Calculations on tetragonal aluminium niobate (AlNbO₄) in P4̄m2 (on the lattice of ScNbO4) with r2SCAN yield a calculated band gap of 2.21 eV.
Calculations on cubic Tl₂MgZnH₆ in Fm3̄m (+0.8% biaxial strain in the (110) plane) with LDA yield a calculated band gap of 0.58 eV.
With PBEsol, we obtain for orthorhombic Au₃Ag₃Bi₂ in Pmm2 (on the lattice of Au3Ag3Sn2) a calculated band gap of 0.00 eV.
With LDA, we obtain for orthorhombic CoNi₃Ge₂Si₂ in Pmm2 (-3.6% uniaxial strain along [010]) a calculated band gap of 0.00 eV.
With LDA, we obtain for cubic RuCu₂Al in Fm3̄m a calculated band gap of 0.00 eV.
Calculations on orthorhombic W₃GeSi₅ in Fmm2 with LDA yield a calculated band gap of 0.00 eV.
With PBE, we obtain for tetragonal BaZnAsF in P4/nmm a calculated band gap of 0.26 eV.
With r2SCAN, we obtain for Sr2ZnN2 in I4/mmm a calculated band gap of 1.16 eV.
With HSE06, we obtain for rhombohedral CdCu₃SnSiO₈ in R3m (-3% biaxial strain in the (0001) plane) a calculated band gap of 2.93 eV.
With SCAN, we obtain for monoclinic vanadyl trifluoride (VOF₃) in P2₁/c a calculated band gap of 3.62 eV.
Calculations on monoclinic W₄S₇Se in Pm (-2.4% biaxial strain in the (001) plane) with LDA yield a calculated band gap of 0.86 eV.
With HSEsol, we obtain for tetragonal HfGe₃O₈ in I4/mmm a calculated band gap of 0.98 eV.
With PBEsol, we obtain for Al5InN6 in P31m a calculated band gap of 2.87 eV.
Calculations on orthorhombic ZrVMo₂Si₄ in Pmm2 (on the lattice of ZrTiMo2Si4) with WC yield a calculated band gap of 0.00 eV.
Calculations on orthorhombic HfTiOs₂As₂ in Amm2 with LDA yield a calculated band gap of 0.00 eV.
With GW (G0W0 from PBE), we obtain for orthorhombic barium titanium oxide (BaTiO₃) in Amm2 (+3% biaxial strain in the (001) plane) a calculated band gap of 3.55 eV. As measured, BaTiO3 (P4mm) has a band gap of 3.3 eV (n-type).